DFT results

Task: estimate the MACE-MPA-0 (machine-learned potential) result for Co3Cu3Al2 in Fmmm.
Answer: heat of formation -0.2 eV/atom

Task: estimate the DFT-PBEsol result for perovskite lutetium chromite (remark: not the ground state; doubtful).
Answer: minimum first-shell coordination distance d_min of Lu 2.167 Å

Q: What does WC give for CaMg2Bi2 in P-3m1 (remark: without LO-TO splitting)?
A: The highest-frequency Γ mode without LO–TO splitting is 231 cm-1.

Task: estimate the DFT-PBEsol result for Al2CuAg in P4mm (+3% [100] uniaxial strain).
Answer: DOS within ~0.2 eV of E_F 0.366 states/eV per atom and uniaxial stress (tension positive) 2.191 GPa

Task: estimate the DFT-PBEsol result for Al3Ga2InN6 in P3m1 (-3% [0001] uniaxial strain).
Answer: cell length a 3.223 Å, cell length c 15.17 Å, crystal density 5.101 g/cm³, average nearest-neighbor distance ⟨d_NN⟩ 1.908 Å, minimum first-shell coordination distance d_min of Al 1.869 Å and distance from Al to its farthest first-shell neighbor 1.931 Å

Task: estimate the DFT-PBEsol result for AuGaGeTe4 in Ama2 (remark: doubtful: it includes the strain energy of another functional's geometry).
Answer: heat of formation 0.0 eV/atom

Q: What does MACE-MPA-0 (machine-learned potential) give for Pd5Ti in F-43m?
A: The V/N is 16 Å^3/atom.

Task: estimate the DFT-PBE result for NbTaLi2Se6 in R3.
Answer: heat of formation -0.8 eV/atom